DFT results

Crystal & Space group & Theory & Magnetocrystalline anisotropy energy per unit volume [MJ/m³] & Magneto-crystalline anisotropy energy E_MCA [meV per magnetic atom] \\
\hline
FeNiGaAl & F-43m & r²SCAN + SOC & 0.80 & 0.24 \\